rev-vdW-DF2 run on unfunctionalized RuO2(110), ordered monolayer of the carboxylic acid C5H10O2 (R-COOH → RCOO* + H*, R = butyl, H* on a surface anion) (remark: not checked against measurements; r2SCAN+rVV10's magnetism here may be an artefact; a small difference, which magnifies errors; at one density or more, not every molecule is bonded to the surface; at one density or more, protons moved, so the layer isn't quite the equation's product; at one density or more, without spin, though the layer may be magnetic) finished: reaction energy per additional molecule as coverage goes from 3.40 to 5.10 nm⁻² (negative if favourable) = -0.9 eV
optB88-vdW//rev-vdW-DF2 run on the reaction Si2H6* → SiH3SiH2* + H* on Mo(110) precovered with 2.3 acac per nm², 1.75 nm² cell, acac: acetylacetonate (remark: the same calculation in rev-vdW-DF2 missed its lab check on clean surfaces' barriers; an adsorbed state may be short-lived; the layer has a lower arrangement that the search missed; further bonds break past the saddle) finished: E_a,rev (from separately adsorbed products) = 1.06 eV